Simulation summary

formula; space group; system; theory; result
Ca-Ga-Sn compound Ca5Ga4Sn; P4/mmm, No. 123; -; DFT-HSE06; calculated band gap 0.00 eV
AsBa2F2PRu2; Imma, No. 74; strained +3% in shear between [100] and [001]; DFT-PBEsol; "strain energy Es 2.102 meV atom⁻¹; τ_shear 1.153 GPa"
hafnium tin oxide (HfSn2O6); P-31m, No. 162; -; MACE-MPA-0 (machine-learned potential); average volume per atom 12.4 Å³/atom
Sc-Al-Sn compound Sc12AlSn3; P4/mmm, No. 123; -; DFT-PBEsol; enthalpy of formation -0.42 eV atom⁻¹